Calculated properties

uncovered (001) face of WO3 in the monoclinic phase, recoil ejection of WO from the surface, 13.67 eV recoil of WO as a whole along the outward surface normal, 5 W-O bonds to the surface, W 1.65 Å below the highest atom, 1.08 nm² cell, 0 K, single trajectory, departing fragment = kicked atoms plus any ligands still attached, minus any atoms that broke away
functional: r²SCAN molecular dynamics
remark: may be off, as the trajectory didn't conserve energy well
drag-back force on the escaping fragment at 15.33 fs: 6.93 eV/Å
drag-back force on the escaping fragment at 31.24 fs: 8.15 eV/Å
drag-back force on the escaping fragment at 52.18 fs: 4.91 eV/Å
drag-back force on the escaping fragment at 80.25 fs: -1.15 eV/Å
drag-back force on the escaping fragment at 107.25 fs: 2.48 eV/Å
drag-back force on the escaping fragment at 137.25 fs: 3.08 eV/Å

(-111) surface of monoclinic HfO2, hydroxylated with 2.3 terminal and 2.3 bridging OH groups per nm², after exchange of OH for F at 3.1 per nm², recoil ejection of HfF from the surface, HfF (bridging ligands included) given a 20.18 eV kick normal to and out of the surface, 6 Hf-O and 1 F-Hf bonds to the surface, Hf lying 2.01 Å below the top atom, 1.31 nm² lateral cell, 0 K, one MD run, desorbing fragment = kicked atoms with retained ligands, minus any fragments that broke loose
functional: r²SCAN molecular dynamics
remark: may be off, as the trajectory didn't conserve energy well
drag-back force on the escaping fragment at 135.95 fs: -0.23 eV/Å
drag-back force on the escaping fragment at 177.26 fs: 0.89 eV/Å
drag-back force on the escaping fragment at 242.12 fs: -1.72 eV/Å
drag-back force on the escaping fragment at 305.22 fs: 2.62 eV/Å
drag-back force on the escaping fragment at 385.5 fs: 2.40 eV/Å

α-quartz SiO2(0001) with 9.7 F per nm², recoil ejection of SiF2 from the surface, 17.83 eV recoil of SiF2 as a whole along the outward surface normal, 2 Si-O bonds to the surface, Si 1.29 Å below the highest atom, 1.44 nm² cell, 0 K, single trajectory, departing fragment = kicked atoms plus any ligands still attached, minus any atoms that broke away
functional: r²SCAN molecular dynamics
remark: may be off, as the trajectory didn't conserve energy well
drag-back force on the escaping fragment at 235.35 fs: -0.59 eV/Å
drag-back force on the escaping fragment at 295.35 fs: 0.63 eV/Å
drag-back force on the escaping fragment at 361.56 fs: 0.21 eV/Å

bare buckled-dimer Ge(100)-p(2×2) + O (1.6 nm⁻²), recoil ejection of Ge from the surface, kick along the outward normal to the Ge atom, which has 3 Ge-Ge and 2 Ge-O bonds to the surface and lies 0.82 Å below the highest atom, 1.28 nm² cell at 0 K, one trajectory after a recoil of 5.984 eV, the departing fragment being the kicked atoms with any ligands that hung on them, less any that have broken away
functional: r²SCAN molecular dynamics
drag-back force on the escaping fragment at 14.63 fs: 2.82 eV/Å
drag-back force on the escaping fragment at 27.8 fs: 2.44 eV/Å
drag-back force on the escaping fragment at 45.05 fs: 1.23 eV/Å
drag-back force on the escaping fragment at 62.99 fs: 1.57 eV/Å
drag-back force on the escaping fragment at 83.99 fs: 2.01 eV/Å
drag-back force on the escaping fragment at 110.99 fs: 0.96 eV/Å